DFT results

Au (Fm-3m), Fe on Au's site at the coherent twin boundary on (111)
functional: r2SCAN meta-GGA
remark: not checked against measurements; an electronic state is unsure
segregation energy at the site closest to the fault plane (negative = bound): 0.046 eV
segregation energy at the lowest-energy site near the fault (negative = bound): 0.009 eV

tantalum metal (No. 229), B in an interstitial site at the coherent twin boundary with (112) twin plane, after sliding sideways from the ideal structure
functional: PBEsol on r2SCAN geometries
remark: not checked against measurements; may be too low, as whole planes slid; may not be converged with the cell's size
segregation energy at the lowest-energy site in the fault (negative = bound): -0.566 eV

silicon carbide (No. 186), interstitial hydrogen at a (0001) single Shockley-type stacking fault, (4,2) in Zhdanov notation,, 6H polytype, Zhdanov numbers counted towards the Si face, charge +1
functional: PBEsol on r2SCAN geometries
remark: not checked against measurements
energy of segregation from the guest's lower-energy side of the polar fault to its preferred site within or next to the fault (negative when bound): 0.000 eV

gallium(III) phosphide (No. 216), tellurium on a phosphorus site at an antiphase domain boundary lying on (110), after sliding sideways from the ideal structure, charge +1
functional: PBEsol on rescaled r2SCAN geometries (VASP)
remark: not checked against measurements; the reference site may not be converged
segregation energy at the site closest to the fault plane (negative = bound): 0.275 eV
segregation energy at the lowest-energy site near the fault (negative = bound): -0.012 eV

GaN (P63mc), Bi on N's site at the prismatic stacking fault on (11-20), with a shift of 1/2[1-101], charge 0
functional: PBEsol on r2SCAN geometries
remark: not checked against measurements
segregation energy at the site closest to the fault plane (negative = bound): -1.339 eV

titanium (No. 194), H on an interstitial site at the deformation-type I2 stacking fault on (0001)
functional: r2SCAN meta-GGA
remark: not checked against measurements
segregation energy at the lowest-energy site in the fault (negative = bound): -0.276 eV

molybdenum (No. 229), Zr substituting for Mo at the unstable stacking fault for 1/2[1-11] slip on (110)
functional: RPBE on r2SCAN geometries
remark: not checked against measurements
segregation energy at the site closest to the fault plane (negative = bound): -0.241 eV

niobium metal (No. 229), arsenic on a niobium site at a coherent twin boundary (CTB) on (112), after sliding sideways from the ideal structure
functional: r2SCAN meta-GGA
remark: not checked against measurements; the reference site may not be converged
segregation energy at the site closest to the fault plane (negative = bound): -0.159 eV

rhodium metal (No. 225), S substituting for Rh at the unstable stacking fault for 1/6[11-2] slip on (111)
functional: RPBE on r2SCAN geometries
remark: not checked against measurements; a lower structure may be missing
segregation energy at the site closest to the fault plane (negative = bound): -0.328 eV

Ge in place of one Si atom in the top plane of the Co/Si-terminated CoSi(100) surface
functional: BEEF-vdW on rescaled rev-vdW-DF2 geometries
remark: the same calculation in rev-vdW-DF2 missed its lab check on pure metals
seg. energy (ref. like site at depth 4.4 Å, negative favors this site): -0.85 eV

Si (Fd-3m), interstitial Ni at the coherent twin boundary on (111), charge 0
functional: HSE06 on r2SCAN geometries (VASP)
remark: not checked against measurements
segregation energy at the lowest-energy site in the fault (negative = bound): -0.271 eV

germanium (No. 227), substitutional S on the Ge site at the (111) extrinsic stacking fault, charge 0
functional: r2SCAN (VASP)
remark: not checked against measurements; the reference site may not be converged; a lower structure may be missing
segregation energy at the site closest to the fault plane (negative = bound): -0.157 eV
segregation energy at the lowest-energy site near the fault (negative = bound): -0.230 eV
Δγ per 1% of sites (dilute random solution estimate): -16.8 mJ/m²

aluminum nitride (No. 186), Ti_Al at the PSF on the (11-20) plane, with a shift of 1/2[1-101], charge +1
functional: PBEsol on r2SCAN geometries
remark: not checked against measurements
segregation energy at the site closest to the fault plane (negative = bound): -0.080 eV

ruthenium metal (No. 194), Ca solute atom at an Ru lattice site near the I1 SF on (0001)
functional: r2SCAN meta-GGA
remark: not checked against measurements; the reference site may not be converged
segregation energy at the site closest to the fault plane (negative = bound): -0.635 eV

Si-terminated NiSi₂(111) with one Ni atom 0.7 Å below the surface replaced by Mg, Mg relaxes off the site
functional: BEEF-vdW on rescaled rev-vdW-DF2 geometries
remark: the same calculation in rev-vdW-DF2 missed its lab check on pure metals; reference state: metastable, as a structure with a displaced host atom lies lower
seg. energy (ref. like site at depth 3.8 Å, negative favors this site): -1.97 eV

titanium mononitride (No. 225), B substituting for N at the unstable stacking fault for 1/2[1-10] slip on (110)
functional: r2SCAN meta-GGA
remark: not checked against measurements
segregation energy at the site closest to the fault plane (negative = bound): 0.641 eV
segregation energy at the lowest-energy site near the fault (negative = bound): -0.105 eV

gallium(III) arsenide (No. 216), silicon on a gallium site at a coherent twin boundary (CTB) on (111), a rotation twin, charge +1
functional: r2SCAN (VASP)
remark: not checked against measurements; uncertain by about 0.005 eV from the potential step across the fault
dopant segregation energy at the site closest to the fault plane, taken from the side of the polar fault with the lower dopant energy, negative values meaning segregation is favored: 0.004 eV
dopant segregation energy at the most favorable site near the fault, taken from the side of the polar fault with the lower dopant energy, negative values meaning segregation is favored: -0.017 eV

indium(III) phosphide (No. 216), oxygen on a phosphorus site at a coherent twin boundary (CTB) on (111), a rotation twin, charge +1
functional: r2SCAN (VASP)
remark: not checked against measurements; uncertain by about 0.005 eV from the potential step across the fault
dopant segregation energy at the site closest to the fault plane, taken from the side of the polar fault with the lower dopant energy, negative values meaning segregation is favored: -0.027 eV

zinc telluride (No. 216), sodium on a zinc site at a coherent twin boundary (CTB) on (111), a rotation twin, charge -1
functional: HSE06 on r2SCAN geometries
remark: not checked against measurements
dopant segregation energy at the site closest to the fault plane, taken from the side of the polar fault with the lower dopant energy, negative values meaning segregation is favored: -0.018 eV
dopant segregation energy at the most favorable site near the fault, taken from the side of the polar fault with the lower dopant energy, negative values meaning segregation is favored: -0.023 eV

hafnium (No. 194), Te substituting for Hf at the I2 intrinsic stacking fault on (0001)
functional: PBEsol on r2SCAN geometries
remark: not checked against measurements
segregation energy at the site closest to the fault plane (negative = bound): -0.575 eV

substitutional B at a site 2.5 Å below the Cu(110) surface
functional: RPBE on rescaled rev-vdW-DF2 geometries
remark: the same calculation in rev-vdW-DF2 missed its lab check on pure metals; reference state: a whole plane shifted sideways, so it may depend on the slab's size
seg. energy (ref. like site at depth 3.7 Å, negative favors this site): -0.09 eV

aluminum (No. 225), zirconium on an aluminum site at a coherent twin boundary (CTB) on (111)
functional: RPBE on rescaled r2SCAN geometries (VASP)
remark: not checked against measurements; the reference site may not be converged
segregation energy at the site closest to the fault plane (negative = bound): -0.058 eV

Sb_Si defect 0.6 Å beneath the Ni-terminated (100) surface of δ-Ni₂Si, axes b < a < c, Sb relaxes off the site
functional: BEEF-vdW on rescaled rev-vdW-DF2 geometries
remark: the same calculation in rev-vdW-DF2 missed its lab check on pure metals
seg. energy (ref. like site at depth 3.5 Å, negative favors this site): -1.88 eV

iridium (No. 225), He interstitial at the (111) intrinsic stacking fault
functional: r2SCAN meta-GGA
remark: not checked against measurements
segregation energy at the lowest-energy site in the fault (negative = bound): -0.307 eV